First-principles data

tetragonal (P42/nmc) ZrO2 with La on 12.5% of the cation sites and Mo on 6.25% of the cation sites (stress-free, one quasi-random Zr26La4Mo2O64 cell) was studied in HSE (remark: not checked against measurements; the tetragonal cell is distorted, and is tetragonal only on average), where its average high-frequency dielectric constant ε$_{∞}$ equals 4.66.
m-phase ZrO$_{2}$ (P21/c) containing silicon at 3.12% and titanium at 3.12% of all cations (stress-free, one quasi-random Zr30SiTiO64 cell) was studied in GGA-PBEsol (remark: not checked against measurements), where its average high-frequency dielectric constant ε$_{∞}$ equals 5.29.
Within HSE, monoclinic HfO$_{2}$ of space group P21/c doped with V at a 12.5% cation-site fraction and N at a 6.25% anion-site fraction (stress-free, one quasi-random Hf28V4O60N4 cell) (remark: not checked against measurements) is found to have an average high-frequency dielectric constant ε$_{∞}$ of 4.56.
Within r²SCAN, tetragonal (P42/nmc) ZrO$_{2}$:Sc with Sc at a cation-site fraction of 12.5% and compensating V_O at an O-site fraction of 3.12% (clamped to the polar phase's (111) plane at +2% biaxial strain, in its own lowest orientation, one quasi-random Zr28Sc4O62 cell) (remark: not checked against measurements; the tetragonal cell is distorted, and is tetragonal only on average) is found to have an average high-frequency dielectric constant ε$_{∞}$ of 4.91.
tetragonal P42/nmc Hf$_{0.5}$Zr$_{0.5}$O$_{2}$ with Sr and W substituting 3.12% and 3.12% of the cations, respectively (stress-free, one quasi-random Hf15Zr15SrWO64 cell) was studied in r2SCAN+rVV10 (remark: not checked against measurements), where its average high-frequency dielectric constant ε$_{∞}$ equals 4.93.
Within LDA, vacancy-compensated Pr-doped ZrO$_{2}$ (monoclinic, P21/c) with 12.5% Pr on cation sites and 3.12% vacancies on O sites (stress-free, one quasi-random Zr28Pr4O62 cell) (remark: not checked against measurements) is found to have an average high-frequency dielectric constant ε$_{∞}$ of 5.17.
Within r2SCAN+rVV10, polar orthorhombic (Pca21) HfO2 with C on 1.56% of the anion sites and compensating vacancies on 1.56% of the O sites (stress-free, Hf32CO62 cell) (remark: not checked against measurements) is found to have an average high-frequency dielectric constant ε$_{∞}$ of 4.86.
Within HSE, P42/nmc HfO$_{2}$ containing 3.12 cation% Sr, compensating O vacancies on 1.56% and further uncompensated O vacancies on 3.12% of the O sites (stress-free, one quasi-random Hf31SrO61 cell) (remark: not checked against measurements; the tetragonal cell is distorted, and is tetragonal only on average) is found to have an average high-frequency dielectric constant ε$_{∞}$ of 4.69.
tetragonal (P42/nmc) ZrO$_{2}$:Tb with Tb at a cation-site fraction of 18.8% and compensating V_O at an O-site fraction of 4.69% (stress-free, one quasi-random Zr26Tb6O61 cell) was studied in r²SCAN (remark: not checked against measurements; the tetragonal cell is distorted, and is tetragonal only on average; nearer to cubic than to tetragonal), where its average high-frequency dielectric constant ε$_{∞}$ equals 4.87.
tetragonal P42/nmc Hf$_{0.5}$Zr$_{0.5}$O$_{2}$ with Mg and W substituting 6.25% and 6.25% of the cations, respectively (stress-free, one quasi-random Hf14Zr14Mg2W2O64 cell) was studied in r2SCAN+rVV10 (remark: not checked against measurements; the tetragonal cell is distorted, and is tetragonal only on average), where its average high-frequency dielectric constant ε$_{∞}$ equals 4.88.
monoclinic (P21/c) ZrO2 with Y on 3.12% of the cation sites and H on 1.56% of the anion sites (stress-free, one quasi-random Zr31YO63H cell) was studied in HSE (remark: not checked against measurements), where its average high-frequency dielectric constant ε$_{∞}$ equals 4.49.
Within HSE, ZrO$_{2}$:Y,Si (P21/c monoclinic), Y on 12.5% and Si on 6.25% of cation sites, compensating vacancies on 3.12% of O sites (stress-free, one quasi-random Zr26Y4Si2O62 cell) (remark: not checked against measurements; the monoclinic phase is strongly distorted) is found to have an average high-frequency dielectric constant ε$_{∞}$ of 4.22.
m-phase HfO$_{2}$ (P21/c) containing scandium at 12.5% and tungsten at 6.25% of all cations (stress-free, one quasi-random Hf26Sc4W2O64 cell) was studied in GGA-PBEsol (remark: not checked against measurements), where its average high-frequency dielectric constant ε$_{∞}$ equals 5.15.
m-phase Hf$_{0.5}$Zr$_{0.5}$O$_{2}$ (P21/c) containing calcium at 3.12% and tantalum at 6.25% of all cations (stress-free, one quasi-random Zr15Hf14Ta2CaO64 cell) was studied in LDA (remark: not checked against measurements), where its average high-frequency dielectric constant ε$_{∞}$ equals 5.18.
tetragonal (P42/nmc) Hf0.5Zr0.5O2 with Ca on 6.25% of the cation sites and Ta on 12.5% of the cation sites (stress-free, one quasi-random Hf13Zr13Ta4Ca2O64 cell) was studied in HSE (remark: not checked against measurements; the tetragonal cell is distorted, and is tetragonal only on average), where its average high-frequency dielectric constant ε$_{∞}$ equals 4.48.
tetragonal (P42/nmc) HfO$_{2}$:K with K at a cation-site fraction of 6.25% and compensating V_O at an O-site fraction of 4.69% (stress-free, one quasi-random Hf30K2O61 cell) was studied in HSE (remark: not checked against measurements; the tetragonal cell is distorted, and is tetragonal only on average; the cell is held, and may deform if free), where its average high-frequency dielectric constant ε$_{∞}$ equals 4.28.
Within GGA-PBEsol, tetragonal P42/nmc HfO$_{2}$ with Al and Mo substituting 12.5% and 6.25% of the cations, respectively (stress-free, one quasi-random Hf26Al4Mo2O64 cell) (remark: not checked against measurements; the tetragonal cell is distorted, and is tetragonal only on average) is found to have an average high-frequency dielectric constant ε$_{∞}$ of 5.16.
Hf$_{0.5}$Zr$_{0.5}$O$_{2}$:Al,Ti (P21/c monoclinic), Al on 6.25% and Ti on 3.12% of cation sites, compensating vacancies on 1.56% of O sites (stress-free, one quasi-random Zr15Hf14Al2TiO63 cell) was studied in r²SCAN (remark: not checked against measurements), where its average high-frequency dielectric constant ε$_{∞}$ equals 4.63.
tetragonal (P42/nmc) HfO$_{2}$ with S on 3.12% of the anion sites (stress-free, Hf32O62S2 cell) was studied in LDA (remark: not checked against measurements; the tetragonal cell is distorted, and is tetragonal only on average), where its average high-frequency dielectric constant ε$_{∞}$ equals 5.37.
Within HSE, monoclinic (P21/c) ZrO2 with Sc on 12.5% of the cation sites and Mo on 6.25% of the cation sites (stress-free, one quasi-random Zr26Sc4Mo2O64 cell) (remark: not checked against measurements) is found to have an average high-frequency dielectric constant ε$_{∞}$ of 4.63.
Within r2SCAN+rVV10, polar orthorhombic (Pca21) Hf0.75Zr0.25O2 with Al on 6.25% of the cation sites and compensating vacancies on 1.56% of the O sites (stress-free, one quasi-random Hf23Zr7Al2O63 cell) (remark: not checked against measurements) is found to have an average high-frequency dielectric constant ε$_{∞}$ of 4.70.
monoclinic (P21/c) Hf0.75Zr0.25O2 with Ge on 3.12% of the cation sites (stress-free, one quasi-random Hf23Zr8GeO64 cell) was studied in r2SCAN+rVV10 (remark: not checked against measurements), where its average high-frequency dielectric constant ε$_{∞}$ equals 4.65.
Within r²SCAN, tetragonal (P42/nmc) HfO2 with La on 9.38% of the cation sites and V on 9.38% of the cation sites (stress-free, one quasi-random Hf26La3V3O64 cell) (remark: not checked against measurements; the tetragonal cell is distorted, and is tetragonal only on average) is found to have an average high-frequency dielectric constant ε$_{∞}$ of 4.86.
tetragonal P42/nmc ZrO$_{2}$ with Zn and W substituting 6.25% and 6.25% of the cations, respectively (stress-free, one quasi-random Zr28Zn2W2O64 cell) was studied in HSE (remark: not checked against measurements; the tetragonal cell is distorted, and is tetragonal only on average), where its average high-frequency dielectric constant ε$_{∞}$ equals 4.69.